At the r2SCAN meta-GGA level, BaSO4 (Pnma) shows a high-frequency relative permittivity of 2.73, an ionic dielectric constant of 8.26, an optical refractive index of 1.65, a Δn of 0.015, a below-bandgap Fresnel reflectance of 0.060 and an electronic polarizability of 7.61 Å³ per formula unit. Experiment gives it a refractive index of 1.64 (pigment) and a size of the birefringence of 0.012 (baryte, single crystal, at 589 nm).
At the HSE06 hybrid DFT level, HZO (HfZrO4) (No. 14) shows a high-frequency relative permittivity of 4.22, an optical refractive index of 2.05, a Δn of 0.117, a below-bandgap Fresnel reflectance of 0.119 and an electronic polarizability of 9.42 Å³ per formula unit.
According to HSE06 hybrid DFT, MnHfO3 (No. 148) has a high-frequency relative permittivity of 4.05, an optical refractive index of 2.01, a Δn of 0.088, a below-bandgap Fresnel reflectance of 0.113 and an electronic polarizability of 7.34 Å³ per formula unit.
At the r2SCAN+U and HSE06 level, MnGaF5 (No. 15) shows a high-frequency relative permittivity of 2.17, an ionic dielectric constant of 6.26, an optical refractive index of 1.47, a Δn of 0.012, a below-bandgap Fresnel reflectance of 0.036 and an electronic polarizability of 5.97 Å³ per formula unit.
According to HSE06 hybrid DFT, CaScO(BO3) (No. 62) has a high-frequency relative permittivity of 3.17, an optical refractive index of 1.78, a Δn of 0.026, a below-bandgap Fresnel reflectance of 0.079 and an electronic polarizability of 8.08 Å³ per formula unit.
According to r2SCAN meta-GGA, BaLa4Si3O13 (No. 173) has a high-frequency relative permittivity of 3.53, an ionic dielectric constant of 16.8, an optical refractive index of 1.88, a Δn of 0.026, a below-bandgap Fresnel reflectance of 0.093 and an electronic polarizability of 33.2 Å³ per formula unit.
According to r2SCAN+U and HSE06, LaCrGeO5 (No. 55) has a high-frequency relative permittivity of 4.10, an ionic dielectric constant of 8.16, an optical refractive index of 2.03, a Δn of 0.078, a below-bandgap Fresnel reflectance of 0.115 and an electronic polarizability of 11.6 Å³ per formula unit.
At the r2SCAN and r2SCAN+rVV10 level, CuAlP2Se6 (No. 146) shows a high-frequency relative permittivity of 7.94, an ionic dielectric constant of 2.46, an optical refractive index of 2.82, a Δn of 0.829, a below-bandgap Fresnel reflectance of 0.227 and an electronic polarizability of 38.3 Å³ per formula unit.
According to HSE06 hybrid DFT, Na2TcF6 (No. 164) has a high-frequency relative permittivity of 2.18, an optical refractive index of 1.48, a Δn of 0.016, a below-bandgap Fresnel reflectance of 0.037 and an electronic polarizability of 7.75 Å³ per formula unit.
According to HSE06 hybrid DFT, ScCrTeO6 (No. 163) has a high-frequency relative permittivity of 4.11, an optical refractive index of 2.03, a Δn of 0.156, a below-bandgap Fresnel reflectance of 0.115 and an electronic polarizability of 12.2 Å³ per formula unit.
According to HSE06 hybrid DFT, rubidium cadmium bromide (RbCdBr3) (No. 62) has a high-frequency relative permittivity of 3.36, an optical refractive index of 1.83, a Δn of 0.047, a below-bandgap Fresnel reflectance of 0.086 and an electronic polarizability of 16.2 Å³ per formula unit.
According to HSE06 hybrid DFT, KNa3WO5 (C2/m) has a high-frequency relative permittivity of 2.66, an optical refractive index of 1.63, a Δn of 0.101, a below-bandgap Fresnel reflectance of 0.058 and an electronic polarizability of 12.4 Å³ per formula unit.
According to HSE06 hybrid DFT, Sr2CaWO6 (No. 59) has a high-frequency relative permittivity of 3.74, an optical refractive index of 1.93, a Δn of 0.036, a below-bandgap Fresnel reflectance of 0.101 and an electronic polarizability of 16.2 Å³ per formula unit.
According to r2SCAN meta-GGA, double perovskite Ba2ScNbO6 has a high-frequency relative permittivity of 4.76, an ionic dielectric constant of 43.0, an optical refractive index of 2.18, a Δn of 0.000, a below-bandgap Fresnel reflectance of 0.138 and an electronic polarizability of 18.6 Å³ per formula unit.
According to r2SCAN and r2SCAN+rVV10, Pt3P2S8 (No. 164) has a high-frequency relative permittivity of 6.07, an ionic dielectric constant of 0.62, an optical refractive index of 2.46, a Δn of 0.018, a below-bandgap Fresnel reflectance of 0.178 and an electronic polarizability of 46.1 Å³ per formula unit.
At the r2SCAN meta-GGA level, BaPbP2O7 (No. 62) (remark: has imaginary modes) shows a high-frequency relative permittivity of 2.99, an optical refractive index of 1.73, a Δn of 0.006, a below-bandgap Fresnel reflectance of 0.072, an electronic polarizability of 16.5 Å³ per formula unit and a highest longitudinal-optic (LO) polar mode frequency of 1168 cm^-1.
At the r2SCAN meta-GGA level, La2Si3O9 (No. 12) shows a high-frequency relative permittivity of 3.68, an optical refractive index of 1.92, a Δn of 0.069, a below-bandgap Fresnel reflectance of 0.099, an electronic polarizability of 17.7 Å³ per formula unit and a highest longitudinal-optic (LO) polar mode frequency of 1094 cm^-1.
According to r2SCAN meta-GGA, MgInAlO4 (P4122) has a high-frequency relative permittivity of 3.52, an ionic dielectric constant of 6.03, an optical refractive index of 1.88, a Δn of 0.002, a below-bandgap Fresnel reflectance of 0.093 and an electronic polarizability of 8.25 Å³ per formula unit.
According to HSE06 hybrid DFT, NASICON-type lithium indium phosphate (No. 148) has a high-frequency relative permittivity of 2.58, an optical refractive index of 1.61, a Δn of 0.011, a below-bandgap Fresnel reflectance of 0.054 and an electronic polarizability of 20.2 Å³ per formula unit.
At the HSE06 hybrid DFT level, Cs2NaTlF6 (No. 225) shows a high-frequency relative permittivity of 2.30, an optical refractive index of 1.52, a Δn of 0.000, a below-bandgap Fresnel reflectance of 0.042 and an electronic polarizability of 13.1 Å³ per formula unit.
According to r2SCAN meta-GGA, layered perovskite lanthanum dititanate (No. 4) has a high-frequency relative permittivity of 5.17, an ionic dielectric constant of 56.2, an optical refractive index of 2.27, a Δn of 0.111, a below-bandgap Fresnel reflectance of 0.152 and an electronic polarizability of 19.4 Å³ per formula unit.
At the HSE06 hybrid DFT level, LaCu2InO4 (No. 164) shows a high-frequency relative permittivity of 4.31, an optical refractive index of 2.08, a Δn of 0.154, a below-bandgap Fresnel reflectance of 0.123 and an electronic polarizability of 16.1 Å³ per formula unit.
At the HSE06 hybrid DFT level, AgVWO6 (P-31c) shows a high-frequency relative permittivity of 6.89, an optical refractive index of 2.62, a Δn of 0.437, a below-bandgap Fresnel reflectance of 0.201 and an electronic polarizability of 17.2 Å³ per formula unit.
According to HSE06 hybrid DFT, Ho3CuSnS7 (P63) has a high-frequency relative permittivity of 6.70, an optical refractive index of 2.59, a Δn of 0.005, a below-bandgap Fresnel reflectance of 0.196 and an electronic polarizability of 39.5 Å³ per formula unit.